Calculated properties

Si0.5Ge0.5(100)-(2×1), with one H on each dimer atom, Al atom (in C4H10AlO; bonded to O and C, and to Si of the surface) of the adsorbed product of the step Si-H* + AlMe2(OiPr) → Si-AlMe(OiPr)* + CH4, coverage 0.82 per nm² / r2SCAN ΔSCF on r2SCAN+rVV10 geometries (remark: not checked against measurements; one random arrangement of the alloy; the product may have lower forms) / Al 2p3/2 binding energy shift vs. gaseous dimethylaluminum isopropoxide (reference Al bonded to O and 2 C): -1.34 eV / initial-state part of the Al 2p3/2 shift (relative to Al bonded to O and 2 C in gaseous AlMe2(OiPr)): 0.80 eV / screening (final-state) part of the Al 2p3/2 binding-energy shift vs. Al bonded to O and 2 C in gas-phase dimethylaluminum isopropoxide: -2.14 eV
NH-terminated TiN(111) (1 ML of NH on the sites of the next N layer), Al atom (bonded to 3 C, and to N of the surface) of intact adsorbed AlMe3, surface concentration Γ = 1.08 nm⁻² / PBEsol ΔSCF on r2SCAN+rVV10 geometries (remark: not checked against measurements; an idealized termination; the hole is probably overscreened in this small cell) / core-level Al 2p3/2 binding-energy shift (relative to Al bonded to 3 C in gaseous AlMe3, after adding the adsorbate-free surface's work function): -4.23 eV